Calculations on the band of the rock of CH3 bonded to Si (mixed with the motion of the slab's own bonds; 4 modes per cell) at the reacting site before the step O-H* + SiMe3(NMe2) → O-SiMe3* + HNMe2 on TMS-functionalized SiO2(101) (α-cristobalite, 2.4 OTMS and 2.4 OH per nm²) (1.6 nm² supercell) with GGA-PBEsol (remark: not checked against measurements; one of several forms of this termination; less sure, as it couples to atoms that were held) yield a surface-normal component of the infrared intensity per cell of 61 km/mol.
Calculations on the band of the Si-O stretch of OH bonded to Si (one mode per cell) at the reacting site after the step O-H* + O-MoO2Cl* → (O)2MoO2* + HCl (earlier: MoO2Cl2 binds at O-H and loses Cl as HCl) on OH/H-terminated Si(100)-(2×1) (one of each per dimer, all OH on the same side of the dimer row) (1.2 nm² supercell) with rev-vdW-DF2 (remark: not checked against measurements; the product may have lower forms) yield a surface-normal component of the infrared intensity per cell of 27 km/mol.
Calculations on the band of the rock of NH2 bonded to two Si (one mode per cell) at the reacting site after the step N-H* + MoF6 → N-MoF5* + HF on β-Si3N4(0001) (NH2: 6.0 nm⁻², NH: 6.0 nm⁻²) (1.5 nm² supercell) with GGA-PBEsol (remark: not checked against measurements; other bonds also changed, which the equation doesn't show; the product may have lower forms) yield a surface-normal component of the infrared intensity per cell of 4.7 km/mol.
Calculations on the band of the antisymmetric C-H stretch of CH3 bonded to Sn (6 modes per cell) at the reacting site before the step O-SnMe3* + H2O → O-SnMe2(OH)* + CH4 (earlier: SnMe4 binds at O-H and loses Me as CH4) on a-InGaZnO4 with 6.9 surface OH sites per nm² (1.2 nm² supercell) with GGA-PBEsol (remark: not checked against measurements; one small patch, and a learned potential made the glass) yield a surface-normal component of the infrared intensity per cell of 2.5 km/mol.